DFT results

According to r2SCAN, AgNa$_{3}$Np$_{3}$S$_{8}$ (R$\bar{3}$m, #166) has a shortest Np–S distance of 2.68 Å, a shortest Ag–S distance of 2.81 Å and a shortest Na–S distance of 2.87 Å. According to r2SCAN, AlIn$_{3}$Pt$_{2}$Sc$_{2}$ (Cm, #8) has a shortest Pt–Al distance of 2.51 Å, a shortest Pt–In distance of 2.71 Å and a shortest Sc–Pt distance of 2.77 Å.